DFT results

Formula	Space group	Case	Functional	Result
In4GaAl2P7	Imm2, No. 44	S_P (site 3 of 7), substituted fraction x = 1/14	PBEsol	substitution energy 0.25 eV
FeSn (iron monostannide)	-	(10-11) surface slab, thickness of about 8 Å, with substitution of the outermost Sn by Ge	HSE06	density of states within about 0.2 eV of the Fermi level 0.265 states/eV per atom; spin polarisation near the Fermi level 18.33 %; largest spin moment on one atom 2.931 μB